{"compound": "adsorbate-free Ir(111)", "system": "etch step CHF3(g) → CHF2 (on 1 Ir) + F (on 1 Ir) (CHF3 breaking its C-F bond), 1.02 nm² cell", "method": "RPBE//r2SCAN+rVV10", "remark": "not checked against measurements", "initial-state adsorption energy E_ads (negative values indicate binding) [eV]": 0.19, "product energy with respect to the separated reactants [eV]": 0.79}
{"compound": "p(2×2) buckled-dimer reconstruction of clean Ge(100)", "system": "etch step PF3(g) → F (on 1 Ge) + PF2 (on 1 Ge) (PF3 breaking its P-F bond), 1.28 nm² cell", "method": "HSE06-D3(BJ)//r2SCAN+rVV10", "remark": "not checked against measurements", "binding energy of the reactant to the surface (negative if bound) [eV]": -0.78, "energy of reaction (infinitely separated reactants to product) [eV]": -0.51}